Simulation summary

Within HSE06 on r²SCAN geometries, an O atom (bonded to 3 In; 3.53 Å from the defect) at interstitial H (charge +1; as a hydroxyl; nearest metals Zn at 2.6 Å, In at 2.6 Å, Ga at 2.6 Å, In at 2.7 Å and Zn at 2.8 Å) in amorphous InGaZnO4 (remark: such values missed their lab check; a learned potential made the glass; includes a lasting rearrangement of the glass) is found to have a C_Q (e²qQ/h) of ¹⁷O of 2.99 MHz.

Within r²SCAN, diffusion of Li along the Σ11 (113)[1-10] symmetric tilt GB in fcc Rh (remark: this method missed its lab check) is found to have a migration barrier of the Li_Rh–V_Rh complex in the [1-10] direction of 1.06 eV, a migration barrier of the Li_Rh–V_Rh complex in the [33-2] direction of 1.79 eV, a Li interstitial(cy) migration barrier along [1-10] of 2.03 eV and a Li interstitial(cy) migration barrier along [33-2] of 2.18 eV.